Simulation summary

With rVV10, we obtain for In5N2PAs2 (space group R3m, #160) (remark: doubtful: it includes the strain energy of another functional's geometry) an E_f of 0.1 eV/atom. With DFT-PBEsol, we obtain for ordered ErP0.25Sb0.75 (space group Cmmm, #65) an E_f of -1.1 eV/atom. With DFT-PBEsol, we obtain for Al4NbTi3 (space group C2/m, #12) an E_f of -0.4 eV/atom. Calculations on In5PSb4 (space group R3m) with PET-OMat-S (machine-learned potential) yield an E_f of -0.1 eV/atom. With DFT-PBEsol, we obtain for ordered MgS0.6Se0.2Te0.2 (space group Imm2, #44) an E_f of -1.2 eV/atom. Calculations on VPt2S3Se3 (space group P3m1) with rVV10 yield an E_f of -0.5 eV/atom. With DFT-PBEsol, we obtain for AlMoV4 (space group P4/mmm, #123) an E_f of -0.1 eV/atom. With DFT-PBEsol, we obtain for Mg4SrSO4 (space group C2/m, #12) an E_f of -2.3 eV/atom. Calculations on Cu4Ag (space group I4/m, #87) with SCAN+rVV10 (remark: doubtful: it includes the strain energy of another functional's geometry) yield an E_f of 0.1 eV/atom. Calculations on Cu2Co (space group P-62m, #189) with DFT (r2SCAN) yield an E_f of 0.3 eV/atom. Calculations on ScYLi2I8 (space group C2/m, #12) with r2SCAN+D3(BJ) yield an E_f of -1.7 eV/atom. With DFT (r2SCAN), we obtain for strontium thioindate (space group I422, #97) an E_f of -1.3 eV/atom. With vdW-DF-cx, we obtain for Zn4CuIrSi2 (space group P-6m2, #187) an E_f of -0.1 eV/atom. With r2SCAN+rVV10, we obtain for AlCrS3 (space group Cmc21, #36) an E_f of -1.2 eV/atom. With DFT (r2SCAN), we obtain for ordered Zn0.5Hg0.5S (space group Pmn21, #31) an E_f of -0.5 eV/atom. Calculations on ordered In0.2Ga0.2Al0.6N (space group Imm2, #44) with DFT (LDA) yield an E_f of -1.2 eV/atom. Calculations on AuH4WNS4 (space group I-4, #82) with MACE-MPA-0+D3(BJ) (machine-learned potential) yield an E_f of -0.5 eV/atom. Calculations on Nb4C3N (space group Cmmm) with DFT (r2SCAN) yield an E_f of -0.8 eV/atom. With DFT-PBEsol, we obtain for Nb2WHfC4 (space group Pmmm, #47) an E_f of -0.6 eV/atom. With TPSS, we obtain for ordered Cd0.2Zn0.8Te (space group R3m, #160) (remark: doubtful: it includes the strain energy of another functional's geometry) an E_f of -0.4 eV/atom. Calculations on Ga2In3AgS4Se4 (space group P-4, #81) with PET-OMat-S (machine-learned potential) yield an E_f of -0.5 eV/atom. With PET-OMat-S (machine-learned potential), we obtain for BaAgIn2Ge (space group Imm2) an E_f of -0.3 eV/atom. Calculations on ordered KMgP0.5Sb0.5 (space group P4mm, #99) with PET-MAD-S 1.6 (machine-learned potential) yield an E_f of -0.8 eV/atom. With HSE06+D3(BJ), we obtain for Ti2S3Te (space group P3m1) an E_f of -1.4 eV/atom.